DFT results

compound & symmetry & functional & result \\
\hline
MoPt2 & Cmcm & DFT (r2SCAN) & states at the Fermi level per eV per atom of its element (Mo 4d) 0.61; states at the Fermi level per eV per atom of its element (Pt 5d) 0.30 \\
Nb3Rh4Zn & Pmma & DFT (r2SCAN) & states at the Fermi level per eV per atom of its element (Nb 4d) 0.82; states at the Fermi level per eV per atom of its element (Rh 4d) 0.36; states at the Fermi level per eV per atom of its element (Zn 3d) 0.015 \\
Sr2BiPoO6 & P2_1/c & DFT (r2SCAN) & states at the Fermi level per eV per atom of its element (Sr 4d) 0.012; states at the Fermi level per eV per atom of its element (Bi 6s) 0.23; states at the Fermi level per eV per atom of its element (Bi 6p) 0.040; states at the Fermi level per eV per atom of its element (Po 6p) 0.058; states at the Fermi level per eV per atom of its element (O 2p) 0.16 \\
CmAs & Fm-3m & r²SCAN+rVV10 & states at the Fermi level per eV per atom of its element (Cm 6d) 0.081; states at the Fermi level per eV per atom of its element (Cm 5f) 0.010; states at the Fermi level per eV per atom of its element (As 4s) 0.001; states at the Fermi level per eV per atom of its element (As 4p) 0.069 \\